First-principles data

[r2SCAN meta-GGA] Au4N3F3 in C2, #5, (1 0 0) slab, 13.4 Å film: EA = 5.84 eV